Formula, Symmetry, Theory, Remark, Result
Au3La, P63/mmc, r²SCAN, with spin-orbit coupling, energy relative to the most stable decomposition products 53 meV per atom
La4Pt4Sr, I4/m, r²SCAN, with spin-orbit coupling, energy relative to the most stable decomposition products 41 meV per atom
AgCuHgSe4Sn, I-4, r²SCAN, -, energy relative to the most stable decomposition products -1 meV per atom; atomisation energy per atom 2.89 eV/atom
BiLi3Te3, R-3, r2SCAN+rVV10, with spin-orbit coupling, energy relative to the most stable decomposition products 76 meV per atom
Te2Y, P4/nmm, r2SCAN+rVV10, with spin-orbit coupling, energy relative to the most stable decomposition products 41 meV per atom
BiTi3, Cmcm, r²SCAN, with spin-orbit coupling, energy relative to the most stable decomposition products 42 meV per atom